## ordered Sn₀.₅Si₀.₅O₂ (No. 173)
DFT-HSE06 results
remark: doubtful: the cell and its end members may not have kept one structure
mixing enthalpy with respect to P6322 SiO₂ and P6322 SnO₂: 5.085 meV atom⁻¹